DFT results

Compound	Space group	Case	Method	Result	experiment
CoAgAl2	P4/mmm	-	PET-OMat-S (machine-learned potential)	mean atomic volume 14.1 Å³/atom	-
monoclinic InSb2S4Cl	C2/m	2D slab, N = 2 layers	r²SCAN+D3(BJ)	ionisation energy 6.11 eV	-
monoclinic hafnium tin selenide HfSn2Se6	C2/m	-	PBE+D3(BJ)	mean atomic volume 25.3 Å³/atom	-
spinel cadmium thioaluminate	Fd-3m	-	PBE	computed largest energy gap near the Fermi level 2.625 eV; computed E_gap (HOMO-LUMO) 2.625 eV	CdAl2S4 (tetragonal, I-4): band gap 4.2 eV (approximate)